With derived from a search for surface states (r2SCAN), we obtain for Bi3AlO6 (Cmc21) (remark: the crystal distorts in a learned potential) a surface-to-bulk band gap ratio (semilocal DFT) of 91 %.